DFT results

h-boron nitride (P6_3/mmc, #194), C_N–H_i center, at the measured lattice, charge -1, spin 1/2, about C3v symmetry, nucleus: B with 3 N at 1.48 Å and 1 H at 1.55 Å, 1.55 Å from the atom with the most spin | DD-PBE0 on HSE06 geometries (remark: this charge is never the stable one) | isotropic ¹¹B hyperfine coupling a: 72.1 MHz | axial ¹¹B hyperfine coupling b (A∥ = a + 2b): 21.9 MHz | quadrupole coupling eQVzz/h of ¹¹B: 1.36 MHz | net spin on the atom (in its Voronoi cell): 0.188 electrons